Simulation summary

According to GGA-PBEsol, WRuO5 [C2/c] has a lowest q = 0 optical phonon frequency ν_opt (minus sign if imaginary) of -153.3 cm⁻¹. At the PET-OMat-S (machine-learned potential) level, Pt9RuW2 [P4/mmm] shows a lowest q = 0 optical phonon frequency ν_opt (minus sign if imaginary) of 56.27 cm⁻¹. According to PET-OMat-S (machine-learned potential), Ga2CoZr [Cmcm] has a lowest q = 0 optical phonon frequency ν_opt (minus sign if imaginary) of 95.83 cm⁻¹. According to PET-OMAD-S (machine-learned potential), YScTl2S4 [P2/m] has a lowest q = 0 optical phonon frequency ν_opt (minus sign if imaginary) of 31.05 cm⁻¹. According to r²SCAN+D3(BJ), C22H18O2 [P-1] (at 1 GPa) has a lowest q = 0 optical phonon frequency ν_opt (minus sign if imaginary) of 49.22 cm⁻¹. At the GGA-PBEsol level, Zn2CdSe3 [P3m1] shows a lowest q = 0 optical phonon frequency ν_opt (minus sign if imaginary) of 35.39 cm⁻¹. According to LDA, InBAsSb [P4/mmm] has a lowest q = 0 optical phonon frequency ν_opt (minus sign if imaginary) of -328.7 cm⁻¹. At the SevenNet-0 (machine-learned potential) level, RhPbF6 [R-3m] shows a lowest q = 0 optical phonon frequency ν_opt (minus sign if imaginary) of -56.94 cm⁻¹.